Calculations on orthorhombic Ta₂CoAl (Pmmm) with PET-OMat-S (machine-learned potential) yield a lowest zone-center optical phonon frequency (negative if imaginary) of 60.00 cm^-1.

With GFN1-xTB (tight binding), we obtain for SiGe (P3m1) (-0.5% uniaxial strain along [1-100]) a lowest zone-center optical phonon frequency (negative if imaginary) of 50.15 cm^-1.

Calculations on trigonal TiSiC₂ (P3m1) with SevenNet-0 (machine-learned potential) yield a lowest zone-center optical phonon frequency (negative if imaginary) of 60.11 cm^-1.

With GGA-PBEsol, we obtain for Hg5S4Se (I-4m2) a lowest zone-center optical phonon frequency (negative if imaginary) of 18.59 cm^-1.

With GGA-PBEsol, we obtain for trigonal HgZnS₂ (P3m1) (ε_[11-20] = -3%, uniaxial) a lowest zone-center optical phonon frequency (negative if imaginary) of 36.02 cm^-1.

Calculations on tetragonal Bi₂O₂Se (I4/mmm) (ε_[001] = -1.5%, uniaxial) with PET-OMat-S (machine-learned potential) yield a lowest zone-center optical phonon frequency (negative if imaginary) of 33.93 cm^-1.

With r²SCAN, we obtain for NbAl5 (P6322) a lowest zone-center optical phonon frequency (negative if imaginary) of 127.3 cm^-1.

Calculations on wurtzite ZnTe (P63mc) (+3% biaxial strain in the (0001) plane, other dimensions held) with GGA-PBEsol yield a lowest zone-center optical phonon frequency (negative if imaginary) of 40.84 cm^-1.

Calculations on wurtzite GaP (P6₃mc) with PBEsol+D3(BJ) yield a lowest zone-center optical phonon frequency (negative if imaginary) of 69.31 cm^-1.

With DFT-LDA, we obtain for Co2RuSi (Fm-3m) (on the lattice of Co2FeSi) a lowest zone-center optical phonon frequency (negative if imaginary) of 117.9 cm^-1.

With GGA-PBEsol, we obtain for AlSb (Cmcm) (+3% uniaxial strain along [010], other dimensions held) a lowest zone-center optical phonon frequency (negative if imaginary) of 63.94 cm^-1.

Calculations on orthorhombic TiSiO₄ (Cmmm) with rigid-ion Morse (force field) yield a lowest zone-center optical phonon frequency (negative if imaginary) of 38.71 cm^-1.

Calculations on Ti2GeO6 (C2) with MACE-MPA-0+D3(BJ) (machine-learned potential) yield a lowest zone-center optical phonon frequency (negative if imaginary) of 91.78 cm^-1.

With GGA-PBE, we obtain for Heusler LiAg₂Sn (Fm-3m) a lowest zone-center optical phonon frequency (negative if imaginary) of 81.47 cm^-1.

Calculations on 4H-ZnS ((0001) plane strained biaxially by -0.75%) with PET-OMat-S (machine-learned potential) yield a lowest zone-center optical phonon frequency (negative if imaginary) of 56.84 cm^-1.

Calculations on orthorhombic GeSi₂ (Imma) (pressurized to 6 GPa) with DFT-LDA yield a lowest zone-center optical phonon frequency (negative if imaginary) of 97.63 cm^-1.

With vdW-DF2, we obtain for ε-TiH₂ ((001) plane strained biaxially by +1.6%) a lowest zone-center optical phonon frequency (negative if imaginary) of 947.3 cm^-1.

With Stillinger-Weber (force field), we obtain for trigonal CdZnSe₂ (P3m1) (pressurized to 4 GPa) a lowest zone-center optical phonon frequency (negative if imaginary) of 80.84 cm^-1.

With PET-OMat-S (machine-learned potential), we obtain for rhombohedral Ta₄VC₅ (R-3m) a lowest zone-center optical phonon frequency (negative if imaginary) of 80.87 cm^-1.

Calculations on SnGe2Si3N8 (Pm) (+2.4% biaxial strain in the (010) plane) with GGA-PBE yield a lowest zone-center optical phonon frequency (negative if imaginary) of 91.49 cm^-1, an average ε∞ of 5.132 and a polarization-averaged long-wavelength refractive index of 2.265.

Calculations on rhombohedral KScO₂ (R-3m) ((0001) plane strained biaxially by +1.6%) with DFT-LDA yield a lowest zone-center optical phonon frequency (negative if imaginary) of 132.7 cm^-1.

Calculations on cubic BaMgGe (F-43m) with GGA-PBEsol yield a lowest zone-center optical phonon frequency (negative if imaginary) of 148.0 cm^-1.

Calculations on TiTaNi4 (F-43m) with EAM (force field) yield a lowest zone-center optical phonon frequency (negative if imaginary) of 83.10 cm^-1.

Calculations on Al2NP (R3m) with BLYP yield a lowest zone-center optical phonon frequency (negative if imaginary) of 159.2 cm^-1.